Simulation summary

Crystal & Space group & Case & Method & Remark & Result & measured \\
\hline
SrPdNiGa5 & Imm2 & - & AM05 & - & density of states within about 0.2 eV of the Fermi level 0.294 states/eV per atom & - \\
Ti4CrMoNi2 & P4/mmm & - & LAK & doubtful: the cells may be in different spin or electronic states, so their differences needn't come from the stated change & density of states within about 0.2 eV of the Fermi level 0.859 states/eV per atom & - \\
Heusler MnPd2In & - & +3% biaxial strain in the (001) plane, other dimensions held & r2SCAN meta-GGA & - & density of states within about 0.2 eV of the Fermi level 0.426 states/eV per atom; mean Fermi velocity 8.436 10⁵ m/s; spin polarisation near the Fermi level -16.45 %; largest spin moment on one atom 4.391 μB; orbital moment of the most magnetic element 0.006 μB; energy relative to the unstrained cell 23.44 meV/atom & unstrained MnPd2In (cubic, Fm-3m): ordered moment 4.3 μB (for Mn, 4.2 K) \\
AgCu2Al4 & Cmmm & - & MS0 & - & density of states within about 0.2 eV of the Fermi level 0.254 states/eV per atom & - \\
1T-PdSe2 & P-3m1 & +2.4% uniaxial strain along [0001], other dimensions held & HSE06 hybrid DFT & - & density of states within about 0.2 eV of the Fermi level 0.292 states/eV per atom; mean Fermi velocity 4.556 10⁵ m/s & - \\
Ca2Au5Al2 & P4/mmm & - & DFT (PBEsol) & doubtful & density of states within about 0.2 eV of the Fermi level 0.419 states/eV per atom & - \\
B2 PtAl & Pm-3m & - & rSCAN & doubtful: the average over energy may be far from the value at the Fermi level itself, and can even change the other way & density of states within about 0.2 eV of the Fermi level 0.307 states/eV per atom & - \\
HfTa2Ge2 & P4/mbm & +2% uniaxial strain along [110] & r2SCAN meta-GGA & - & density of states within about 0.2 eV of the Fermi level 0.249 states/eV per atom; energy relative to the unstrained cell 5.233 meV/atom; uniaxial stress, positive in tension 4.755 GPa & - \\
TiRu2MoN4 & P-3m1 & - & LAK & - & density of states within about 0.2 eV of the Fermi level 0.862 states/eV per atom & - \\
ordered Al0.5Ga0.5Te & P4/nmm & -1% biaxial strain in the (001) plane & v2-sregTM & doubtful: the k-mesh, or the interpolation on it, may be too coarse & density of states within about 0.2 eV of the Fermi level 0.443 states/eV per atom & - \\
W2MoCo3 & Pmm2 & +2.4% biaxial strain in the (010) plane & vdW-DF3-opt1 & - & density of states within about 0.2 eV of the Fermi level 1.202 states/eV per atom & - \\
Zn4NiCuGa2 & P4/mmm & - & DFT (PBEsol) & doubtful & density of states within about 0.2 eV of the Fermi level 0.303 states/eV per atom & - \\
TiIrGe & P-62m & - & r2SCAN meta-GGA & - & density of states within about 0.2 eV of the Fermi level 0.646 states/eV per atom; shear modulus (Hill average) 91.52 GPa; Young's modulus (Hill average) 240.2 GPa; energy relative to the Pnma structure 10.94 meV/atom; Poisson's ratio (Hill average) 0.312; longitudinal speed of sound in a polycrystal 5.432 km/s & - \\
NbRh2Al & Fm-3m & - & DFT (PBEsol) & - & density of states within about 0.2 eV of the Fermi level 1.262 states/eV per atom; mean Fermi velocity 2.137 10⁵ m/s & - \\
SnWSe4 & P2/m & - & revTPSS & - & density of states within about 0.2 eV of the Fermi level 0.366 states/eV per atom & - \\
HfRuFeGe & F-43m & - & DFT (PBEsol) & - & density of states within about 0.2 eV of the Fermi level 0.134 states/eV per atom & - \\
CaMg3La2Ir4 & C222 & - & HISS & - & density of states within about 0.2 eV of the Fermi level 0.339 states/eV per atom & - \\
Cr4Mg & I4/m & on the lattice of Cr4Al & WC & - & density of states within about 0.2 eV of the Fermi level 0.824 states/eV per atom & - \\
V2MnSn5Si & C2 & +2.4% biaxial strain in the (001) plane & r2SCAN meta-GGA & - & density of states within about 0.2 eV of the Fermi level 0.617 states/eV per atom; spin polarisation near the Fermi level 6.79 %; largest spin moment on one atom 3.645 μB; energy relative to the unstrained cell 1.933 meV/atom; mean in-plane stress, positive in tension 0.647 GPa & - \\
MnCo5Ga4 & P4/mmm & - & PBEsol+SOC & - & density of states within about 0.2 eV of the Fermi level 0.594 states/eV per atom; largest spin moment on one atom 2.808 μB; largest orbital moment on one atom, in size 0.028 μB & - \\
PtRhNiAl3 & P4mm & -2.4% uniaxial strain along [110] & HISS+SOC & - & density of states within about 0.2 eV of the Fermi level 0.223 states/eV per atom; energy relative to the unstrained cell 4.703 meV/atom; uniaxial stress, positive in tension -4.414 GPa & - \\
ZrCr2B4 & Immm & - & r2SCAN meta-GGA & doubtful: the average over energy may be far from the value at the Fermi level itself, and can even change the other way & density of states within about 0.2 eV of the Fermi level 0.633 states/eV per atom & - \\
TiMn2Te6 & C2/m & - & r2SCAN+rVV10 & - & density of states within about 0.2 eV of the Fermi level 0.504 states/eV per atom; spin polarisation near the Fermi level 42.41 %; largest spin moment on one atom 3.396 μB & - \\
Y2Mn2Ga2B & C2/m & +0.5% biaxial strain in the (100) plane & AM05 & - & density of states within about 0.2 eV of the Fermi level 0.632 states/eV per atom & - \\
Co2Fe5Pd3 & P2/m & - & DFT (PBEsol) & - & density of states within about 0.2 eV of the Fermi level 0.802 states/eV per atom; spin polarisation near the Fermi level -60.98 %; largest spin moment on one atom 2.927 μB & - \\
WRhNi2 & I4/mmm & -1.5% biaxial strain in the (100) plane & r2SCAN meta-GGA & doubtful: the average over energy may be far from the value at the Fermi level itself, and can even change the other way & density of states within about 0.2 eV of the Fermi level 0.663 states/eV per atom & - \\
Ni3AlGe2 & P4/mmm & at 2.5 GPa & DFT-LDA & - & density of states within about 0.2 eV of the Fermi level 0.400 states/eV per atom & - \\
Ti2CoSi2 & P4/mbm & - & r2SCAN meta-GGA & - & density of states within about 0.2 eV of the Fermi level 0.461 states/eV per atom & - \\
RuAu7 & Fm-3m & - & WC & - & density of states within about 0.2 eV of the Fermi level 0.914 states/eV per atom & - \\
FePbGe & Ima2 & - & r2SCAN meta-GGA & - & density of states within about 0.2 eV of the Fermi level 0.475 states/eV per atom; spin polarisation near the Fermi level -5.81 %; largest spin moment on one atom 2.422 μB & - \\
Co4Ga3Sn & P4/mmm & - & DFT (PBEsol) & - & density of states within about 0.2 eV of the Fermi level 0.656 states/eV per atom & - \\
MoGaO4 & Cmmm & - & PBEsol+SOC & - & density of states within about 0.2 eV of the Fermi level 0.243 states/eV per atom & - \\